A S-for-P substitution (S_P) in HgK2Rb2P2 [No. 166] (1/8 substitution) was studied in r²SCAN (remark: doubtful), where its net spin moment of the cell equals 0.186 μB and its largest spin moment on one atom equals 0.003 μB. Within r²SCAN+rVV10, a (001)-oriented film of Ta3GeSi5 (film thickness ca. 13 Å, {0001} surface in the underlying hexagonal setting, Pt substitution at the outermost Si positions) is found to have a work function of 5.0 eV. Within PET-OMat-S (machine-learned potential), Sn5Au3Ni3La3Sb [No. 1] (closely spaced impurity pair) is found to have an interaction energy of the pair (negative for attraction) of 0.012 eV. Within PBEsol, Ga4WMoSb2O16 [No. 71] is found to have a volume of 11 Å³/atom. NiCoBaP2 [No. 119] was studied in PBEsol (remark: without LO-TO splitting), where its highest zone-center phonon equals 363 cm-1. Within vdW-DF2, In5TaTi6(010) [No. 65] (13.1 Å thick film) is found to have a density of states within about 0.2 eV of the Fermi level of 1.168 states/eV per atom. Cu4Ni3(100) [No. 12] (10.8 Å thick film) was studied in PBEsol, where its density of states within about 0.2 eV of the Fermi level equals 1.018 states/eV per atom, its spin polarisation near the Fermi level equals -37.73 % and its largest spin moment on one atom equals 0.479 μB. GaRhFeRu [No. 216] was studied in HSE06, where its magnetic moment equals 1.1 μB/atom. Within PBEsol, WCo2Si2 [No. 139] is found to have a density of states within about 0.4 eV of the Fermi level of 0.725 states/eV per atom. Si8CGe7 [Pmm2] was studied in r²SCAN, where its lattice constant a equals 3.822 Å, its lattice constant b equals 7.647 Å and its lattice constant c equals 10.79 Å. CoIrSc2(110) [No. 225] (6.7 Å thick film) was studied in BEEF-vdW (remark: doubtful), where its work function equals 4.2 eV. Within r²SCAN, ZrMo3C2N2 [C2/m] is found to have a density of states within about 0.2 eV of the Fermi level of 0.229 states/eV per atom.